1. Sr$_2$MgSb$_2$ in Cmc2$_1$: PET-MAD-S 1.6+D3(BJ) (machine-learned potential) formation enthalpy -1.1 eV per atom
2. Zr$_2$PtSi$_2$Ge in Pmn2$_1$: r²SCAN+SOC (remark: doubtful: it includes the strain energy of another functional's geometry) formation enthalpy -0.8 eV per atom
3. Ba$_5$TaNb$_3$O$_{15}$ in P3m1: DFT (PBEsol) formation enthalpy -3.1 eV per atom
4. BeZnTe$_2$ in Pmc2$_1$: DFT (PBEsol) formation enthalpy -0.4 eV per atom
5. Y$_6$Zn$_3$Si$_2$Ge in C2/m: vdW-DF3-opt1 formation enthalpy -0.6 eV per atom
6. Sc$_2$BiO$_2$ in I4/mmm: r²SCAN+D3(BJ)-ATM formation enthalpy -2.8 eV per atom
7. Ba$_2$BiAs$_5$ in Cm: MACE-MPA-0 (machine-learned potential) formation enthalpy -0.6 eV per atom
8. Ti$_3$CoPd$_2$ in P4/mmm: MACE-MPA-0 (machine-learned potential) formation enthalpy -0.5 eV per atom
9. InGaSSe in R3m: PET-OMat-S+D3(BJ) (machine-learned potential) formation enthalpy -0.6 eV per atom
10. Co5Cu2Al7 in P4/mmm: HSE06 hybrid DFT formation enthalpy -0.4 eV per atom
11. LaNb$_2$O$_6$ in C2/m: BEEF-vdW (remark: doubtful: it includes the strain energy of another functional's geometry) formation enthalpy -3.0 eV per atom
12. Ba$_8$Ca in I4/mmm: DFT-LDA (remark: doubtful: it includes the strain energy of another functional's geometry) formation enthalpy 0.1 eV per atom
13. Ti$_2$Ni$_{12}$AlGa in I4/mmm: PET-OMat-S (machine-learned potential) formation enthalpy -0.4 eV per atom
14. PbSn5S6 in C2/m: DFT (PBEsol) formation enthalpy -0.5 eV per atom
15. Ag$_2$In$_2$Te$_3$Se in C2: DFT (PBEsol) formation enthalpy -0.3 eV per atom
16. Ba3SrMg2S4Br4 in Amm2: PET-MAD-S 1.6 (machine-learned potential) formation enthalpy -2.3 eV per atom
17. MgY8S4 in I4/m: DFT-LDA (remark: doubtful: it includes the strain energy of another functional's geometry) formation enthalpy -1.4 eV per atom
18. Ag$_2$CuSn in Pm: PET-MAD-S 1.6 (machine-learned potential) formation enthalpy 0.1 eV per atom
19. SrCa$_2$Zn$_2$ in P4/mbm: HSE06 hybrid DFT formation enthalpy -0.1 eV per atom
20. LaSc5Al4 in P4/mmm: r²SCAN+SOC (remark: doubtful: it includes the strain energy of another functional's geometry) formation enthalpy -0.4 eV per atom
21. Pd$_3$PtP$_2$Te$_6$ in P$\bar{3}$m1: r2SCAN meta-GGA formation enthalpy -0.2 eV per atom
22. V$_{12}$AlSn$_3$ in Fm$\bar{3}$: r2SCAN meta-GGA formation enthalpy -0.1 eV per atom
23. Ti$_2$HfIr$_2$CoAlGa in I2$_1$2$_1$2$_1$: r2SCAN meta-GGA formation enthalpy -0.7 eV per atom
24. AuIn in P6$_3$/mmc: r²SCAN+SOC (remark: doubtful: it includes the strain energy of another functional's geometry) formation enthalpy -0.3 eV per atom; vs experiment: AuIn (phase not stated): formation enthalpy = -10.8 kcal/mol (298.15 K)